MgO (magnesia), Pt-on-Mg substitution, charge 0, spin 1, about Oh symmetry, nucleus: Pt with 6 O at 2.23 Å, part of the defect and with the most spin
functional: DD-PBE0 on HSE06 geometries
remark: transition-metal guests' couplings missed their lab check; much of the isotropic part may be the PAW potential's error; the orbital term is left out, and may be large
isotropic hfcc for ¹⁹⁵Pt: -1620 MHz

zinc-blende GeSi, Pt-on-Si substitution, an ordered alloy, charge +1, spin 1/2, about C3v symmetry, nucleus: Pt with 4 Ge at 2.42 to 2.43 Å, part of the defect and with the most spin
functional: PBEsol on HSE06 geometries
remark: transition-metal guests' couplings missed their lab check; sensitive to the k-mesh; much of the isotropic part may be the PAW potential's error; the orbital term is left out, and may be large
isotropic hfcc for ¹⁹⁵Pt: -38.7 MHz

Si (elemental silicon), complex of substitutional Pt and substitutional Ga, charge 0, spin 1/2, about Cs symmetry, nucleus: Pt with 3 Si at 2.33 to 2.35 Å and 1 Ga at 2.50 Å, part of the defect and with the most spin
functional: hybrid DFT (HSE06)
remark: transition-metal guests' couplings missed their lab check; much of the isotropic part may be the PAW potential's error; the orbital term is left out, and may be large
isotropic hfcc for ¹⁹⁵Pt: -345 MHz